{"compound": "Na2CuAlAs2", "space_group": "Ibam, No. 72", "method": "r2SCAN shifted to the HSE06 gap", "calculated absorption threshold measured from the band-gap energy [eV]": 0.33, "energy at which direct absorption first reaches 10 per micrometre [eV]": 2.41, "direct contribution to the absorption coefficient at 589 nm [per μm]": 3.2, "ideal solar conversion efficiency of a 0.5 micron thick PV cell without phonon-assisted absorption [%]": 25.0}
{"compound": "Rb5AuO2Te", "space_group": "P4/mmm, No. 123", "method": "HSE06", "calculated lowest direct bandgap [eV]": 2.42, "calculated band gap in the presence of spin-orbit coupling [eV]": 2.21, "calculated direct gap Eg,dir with spin-orbit coupling included [eV]": 2.37}
{"compound": "K3AgNp2Se6", "space_group": "C2/m, No. 12", "method": "r2SCAN+rVV10", "mean Bader charge on potassium atoms [e]": 0.79, "mean Bader charge on silver atoms [e]": 0.42, "mean Bader charge on neptunium atoms [e]": 1.93, "mean Bader charge on selenium atoms [e]": -1.11}
{"compound": "Ba3MgSi2O8", "space_group": "P-3, No. 147", "method": "r²SCAN", "number of electrons in occupied 5p states per Ba atom": 5.9, "barium 5p band centre (filled states only, valence band top at zero) [eV]": -10.38, "number of electrons in occupied 3p states per Si atom": 0.9, "silicon 3p band centre (filled states only, valence band top at zero) [eV]": -3.47, "number of electrons in occupied 2p states per O atom": 5.3, "oxygen 2p band centre (filled states only, valence band top at zero) [eV]": -1.98}
{"compound": "Zr6Zn6N", "space_group": "Fd-3m, No. 227", "method": "r²SCAN", "logarithmic derivative of the magnetic moment with respect to volume": 5.28, "B [GPa]": 122}
{"compound": "LaYGaAl", "space_group": "F-43m, No. 216", "method": "r²SCAN", "La 5d partial density of states at the Fermi level per eV per La atom": 0.37, "La 4f partial density of states at the Fermi level per eV per La atom": 0.088, "Y 4d partial density of states at the Fermi level per eV per Y atom": 0.42, "Ga 4s partial density of states at the Fermi level per eV per Ga atom": 0.057, "Ga 4p partial density of states at the Fermi level per eV per Ga atom": 0.18, "Al 3p partial density of states at the Fermi level per eV per Al atom": 0.24}
{"compound": "Cs2RbGe2Cl7", "space_group": "C2/m, No. 12", "method": "r2SCAN+rVV10", "magnitude of CQ(Rb) [MHz]": 2.89, "highest Rb NQR frequency [MHz]": 1.49, "EFG tensor eigenvalue Vzz for Ge [×10²¹ V/m²]": -4.85, "asymmetry parameter η of the Ge EFG tensor": 0.64, "magnitude of CQ(Ge) [MHz]": 23.0, "highest Ge NQR frequency [MHz]": 3.70}
{"compound": "Y6Ge2AsTe3", "space_group": "C2/m", "method": "r2SCAN+rVV10", "perceptual lightness L*": 66, "a* value": 2, "colour coordinate b*": 2, "chroma (C*ab)": 3}